HSE06-D3(BJ)//r2SCAN+rVV10 predicts that the reaction O-H* + MoOCl4 → O-MoOCl3* + HCl at a full inhibitor layer of (dimethylamino)trimethylsilane (bound by SiMe3(NMe2) + H* → SiC3H9* + C2H7N; 2.8 per nm²), less one molecule per cell, on amorphous SiO2 with 4.1 OH/nm² (1.45 nm² surface unit cell) (remark: not checked against measurements; one patch of a glass that a learned potential made; the slab has a lower form) has a transition-state energy referenced to the reactants at infinite separation of 0.30 eV, an activation barrier from the adsorbed state of 1.05 eV, a transition-state destabilization by the inhibitor (positive if raised), inhibited minus uninhibited surface at their respective best sites of 0.71 eV, a ΔE, separated reactants → adsorbed products of -0.19 eV and an E(separated products) − E(separated reactants) of 0.07 eV.
r2SCAN+rVV10 predicts that the reaction N-H* + Hf(NO3)4 → N-Hf(NO3)3* + HNO3 at a full inhibitor layer of acetic acid (bound by AcOH + NH2* → C2H3O2* + NH3; 4.3 per nm²) on amorphous Si3N4 with 4.3 NH2 and 4.3 NH per nm² (1.16 nm² cell) (remark: not checked against measurements; from a constrained structure, not a true saddle; its edge-sharing tetrahedra may be unusually reactive; one patch of a glass that a learned potential made; the slab has a lower form) has a transition-state energy referenced to the reactants at infinite separation of 0.35 eV, an activation barrier from the adsorbed state of 1.70 eV and a transition-state destabilization by the inhibitor (positive if raised), inhibited minus uninhibited surface at their respective best sites of 1.13 eV.
r2SCAN+rVV10 gives the reaction Hf(OtBu)4 → C16H35HfO4* + H* (by C-H scission; Hf(OtBu)4 = tetrakis(tert-butoxo)hafnium) at a full inhibitor layer of acetic acid (bound by AcOH → C2H3O2* + ½ H2; 7.6 per nm²), less one molecule per cell, on bare Ru(0001) (1.57 nm² cell) (remark: not checked against measurements) a transition-state energy referenced to the reactants at infinite separation of 1.15 eV, an activation barrier from the adsorbed state of 1.91 eV, a transition-state destabilization by the inhibitor (positive if raised), inhibited minus uninhibited surface at their respective best sites of 3.46 eV and a ΔE, separated reactants → adsorbed products of 0.63 eV.
optB88-vdW//r2SCAN+rVV10 gives the reaction [C2H3O2]* + MoCl5 → Cl* + [C2H3O2]MoCl4* at a full inhibitor layer of acetic acid (bound by AcOH → C2H3O2* + ½ H2; 5.6 per nm²) on pristine (100) surface of TiN (1.78 nm² surface unit cell) (remark: not checked against measurements; from a constrained structure, not a true saddle) a transition-state energy referenced to the reactants at infinite separation of -0.92 eV.
optB88-vdW//r2SCAN+rVV10 predicts that the reaction Hf(NMe2)4 → C8H23HfN4* + H* (by C-H scission; Hf(NMe2)4 = tetrakis(dimethylamido)hafnium) at a full inhibitor layer of methanesulfonic acid (bound by MeSO3H → CH3SO3* + ½ H2; 6.1 per nm²) on bare tungsten(110) (1.48 nm² surface unit cell) (remark: not checked against measurements; an inhibitor lifts off the surface, over an unknown barrier; an unconfirmed saddle; includes a rearrangement of the surface; the inhibitors move aside, over an unknown barrier) has a transition-state energy referenced to the reactants at infinite separation of 0.24 eV, an activation barrier from the adsorbed state of 1.20 eV and a transition-state destabilization by the inhibitor (positive if raised), inhibited minus uninhibited surface at their respective best sites of 3.16 eV.
ωB97M-V//r2SCAN+rVV10 predicts that the reaction O-H* + Ru(tmm)(CO)3 → O-Ru(CO)3(tmm·H)* (Ru(tmm)(CO)3 = tricarbonyl(trimethylenemethane)ruthenium) at a full inhibitor layer of acetic acid (bound by AcOH + OH* → C2H3O2* + H2O; 5.4 per nm²), less one molecule per cell, on amorphous Al2O3 with 7.2 OH/nm² (1.11 nm² surface unit cell) (remark: not checked against measurements; one patch of a glass that a learned potential made; the reference layer relaxed to a lower form; the slab has a lower form) has a transition-state energy referenced to the reactants at infinite separation of 1.18 eV, an activation barrier from the adsorbed state of 1.82 eV, a transition-state destabilization by the inhibitor (positive if raised), inhibited minus uninhibited surface at their respective best sites of 0.53 eV and a ΔE, separated reactants → adsorbed products of 0.56 eV.
ωB97M-V//r2SCAN+rVV10 gives the reaction O-H* + Ru(EtCp)2 → O-Ru(EtCp)* + EtCpH (Ru(EtCp)2 = bis(ethylcyclopentadienyl)ruthenium) at a full inhibitor layer of butylphosphonic acid (bound by BuPO3H2 + OH* → PC4H10O3* + H2O; 3.3 per nm²), less one molecule per cell, on amorphous HfO2 with 6.7 OH/nm² (1.19 nm² surface unit cell) (remark: not checked against measurements; an unconfirmed saddle; one patch of a glass that a learned potential made) a transition-state energy referenced to the reactants at infinite separation of 0.85 eV, an activation barrier from the adsorbed state of 2.24 eV and a transition-state destabilization by the inhibitor (positive if raised), inhibited minus uninhibited surface at their respective best sites of -0.06 eV.